{"compound": "hexagonal MoS2Te2W", "space_group": "No. 187", "system": "Vac_S^×, 24-site supercell", "method": "DFT-LDA", "remark": "doubtful", "total spin moment per cell [Bohr magnetons]": 0.229, "maximum local spin moment [Bohr magnetons]": 0.055}
{"compound": "trigonal C4Si3Ta", "space_group": "No. 156", "system": "N_C (site 2 of 8), 12.5% N doping", "method": "r2SCAN meta-GGA", "near-Fermi-level density of states (DOS, window half-width ≈ 0.4 eV) [states/eV per atom]": 0.184}
{"compound": "(001) Ge-III surface", "system": "slab thickness 8.8 Å, H-passivated", "method": "r2SCAN meta-GGA", "calculated Eg^dir [eV]": 1.813}
{"compound": "GeMnO3 ilmenite", "system": "Ga_Mn, 1-in-8 replacement", "method": "r2SCAN meta-GGA", "a-axis length [angstrom]": 5.036, "cell length c [angstrom]": 14.34, "average distance from the impurity site to the 6 nearest atoms [angstrom]": 2.169, "volume change per atom [%]": 0.577}
{"compound": "monoclinic O4TaY", "space_group": "No. 4", "system": "H_O (site 2 of 4), 1-in-16 replacement", "method": "r²SCAN+D3(BJ)-ATM", "total spin moment per cell [Bohr magnetons]": 1, "maximum local spin moment [Bohr magnetons]": 0.202}
{"compound": "SrWO4", "space_group": "I41/amd", "system": "V substituting for W, 25% V", "method": "GGA-PBEsol", "total spin moment per cell [Bohr magnetons]": 1, "maximum local spin moment [Bohr magnetons]": 0.210}
{"compound": "trigonal AlInN3Sc", "space_group": "No. 156", "method": "HSE06 hybrid DFT", "calculated largest Eg near the Fermi energy [eV]": 2.931, "calculated E_LUMO − E_HOMO [eV]": 2.931}
{"compound": "zinc-blende AlAs", "space_group": "F-43m", "system": "(110) surface, 22.3 Å film", "method": "GGA-PBEsol", "remark": "doubtful: it includes the strain energy of another functional's geometry", "surface energy γ [J m-2]": 0.8}